Computed values

Calculations on PtSeTe on WTeSe with HSE06 with r²SCAN's spin-orbit shift yield a theoretical E_g(WTeSe) of 1.49 eV and a theoretical E_g(PtSeTe) of 1.13 eV.
Calculations on a PtS₂/Mo₀.₇₅W₀.₂₅S₂ van der Waals heterostructure with HSE06 with r²SCAN's spin-orbit shift yield a theoretical E_g(Mo₀.₇₅W₀.₂₅S₂) of 2.06 eV and a theoretical E_g(PtS₂) of 2.62 eV.
Calculations on a MoS₂/MoTe₂ van der Waals heterostructure with HSE06 with r²SCAN's spin-orbit shift yield a theoretical E_g(MoTe₂) of 1.37 eV and a theoretical E_g(MoS₂) of 2.07 eV.
Calculations on HfSSe on WSTe with HSE06 with r²SCAN's spin-orbit shift (remark: unreliable, as it has next to no gap) yield a theoretical E_g(WSTe) of 1.65 eV and a theoretical E_g(HfSSe) of 1.41 eV.